Q: What does r2SCAN+rVV10 give for a single Ga adatom on Ir(111)?
A: The closest Ir separation at the energetically most favourable adsorption site is 2.50 Å, the height above the topmost atom of the clean surface at the most stable adsorption site is 1.93 Å, the Bader charge at the most stable site is 0.53 e, the abs(μ_spin) on the adatom (Hirshfeld, lowest site) is 0.00 μB and the energy in the hcp hollow less that in the fcc hollow is -0.070 eV.